Calculated properties

gaseous WO2(NEt2)2 was studied in PBE0-D3(BJ), where its W-O distance (centre to ligand) equals 1.714 Å, its W-N distance (centre to ligand) equals 1.934 Å, its intrinsic atomic orbital charge on the central W equals 1.76 e and its Bader charge on the central W equals 2.77 e. Within B3LYP-D4/C-PCM, TS2 for W–O bond cleavage in WO₂(OH)-OWO₂OH (WO₃ cluster model) by aqueous H₂PO₄⁻ (3 further explicit waters, etchant at 1 mol/L, a path on which the metal first binds the new group; at this point: W-O breaks) is found to have a W-O distance (bond to the leaving group) of 3.264 Å and a magnitude of the imaginary frequency of 49 cm-1. Within ωB97X-D3(BJ), gaseous W(O)H2⁻ (doublet, anion of: dihydridooxotungsten) (remark: a ground state's spin is unsure) is found to have a W-O distance of 1.696 Å, a W-H distance (center to ligand) of 1.780 Å, a H-W-H angle of 133 degrees and a H-W-O angle of 114 degrees. Within ωB97X-D3(BJ), the gas-phase reaction WF6 + SiF(OH)(OSiH3)2 → W(OSiF(OSiH3)2)F5 + HF (second reactant: a molecular model of a silanol beside a fluoride; surface modeled: silica) is found to have a W-O distance (new bond in the first product) of 1.83 Å, a W-O Mayer bond order (new bond in the first product) of 1.23, a Hirshfeld charge on the W in the first product of 0.98 e, a H-F distance (new bond in the second product) of 0.93 Å and a H-F Mayer bond order (new bond in the second product) of 0.97. gaseous WOCl4(C2H4)⁺ (doublet, rearranged, cation of: tetrachloro(ethylene)oxotungsten) was studied in ωB97X-D3(BJ), where its W-O distance equals 1.659 Å, its shortest W-Cl distance equals 2.205 Å and its shortest W-C distance equals 3.688 Å. gaseous W(OH) (name: hydroxotungsten) was studied in ωB97X-D3(BJ) (remark: a ground state's spin is unsure), where its W-O distance equals 1.842 Å. gaseous WO2Cl (name: chlorodioxotungsten) was studied in ωB97X-D3(BJ), where its W-O distance (center to ligand) equals 1.696 Å, its W-Cl distance equals 2.270 Å, its Cl-W-O angle equals 120 degrees and its O-W-O angle equals 111 degrees. the first transition state in the aqueous cleavage of the W-O bond of WO2(OH)-OWO2OH (a cluster model of WO3) by NH2OH (by its O) (3 further explicit waters, etchant at 1 mol/L, a path on which the metal first binds the new group; at this point: W-O forms and H transfer) was studied in B3LYP-D4/C-PCM, where its W-O distance (bond to the leaving group) equals 1.871 Å, its magnitude of the imaginary frequency equals 72 cm-1, its W-O distance (forming bond) equals 3.238 Å and its angle between the forming bond and the bond to the leaving group equals 68 degrees. gaseous W(OMe)3⁺ (singlet, cation of: trimethoxotungsten) was studied in ωB97X-D3(BJ), where its W-O distance (center to ligand) equals 1.776 Å and its O-W-O angle equals 120 degrees. Within ωB97X-D3(BJ), gaseous WOCl4(AsH3)⁻ (doublet, anion of: (arsine)tetrachlorooxotungsten) is found to have a W-O distance of 1.678 Å, a W-Cl distance (center to ligand) of 2.378 Å, a W-As distance of 2.890 Å, a smallest As-W-Cl angle of 75 degrees, a largest As-W-Cl angle of 81 degrees and a As-W-O angle of 177 degrees. Within ωB97X-D3(BJ), gaseous WOBr3⁺ (singlet, cation of: tribromooxotungsten) is found to have a W-O distance of 1.655 Å, a W-Br distance (center to ligand) of 2.319 Å, a Br-W-Br angle of 111 degrees, a smallest Br-W-O angle of 107 degrees and a largest Br-W-O angle of 108 degrees. gaseous WOF4(NCMe) (NCMe: acetonitrile) was studied in PBE0-D3(BJ), where its W-O distance (centre to ligand) equals 1.672 Å, its W-F distance (centre to ligand) equals 1.856 Å, its W-N distance (centre to ligand) equals 2.426 Å, its intrinsic atomic orbital charge on the central W equals 2.25 e and its Bader charge on the central W equals 3.31 e.